DFT results

Calculations on Cl substituting for O (next to 3 V) in CaV2O5 (P21/m) (1 in 20) with GGA-PBEsol (remark: doubtful: it relaxed to a cell whose proportions differ from the given one's by over 8%) yield a substitutional energy of 4.10 eV.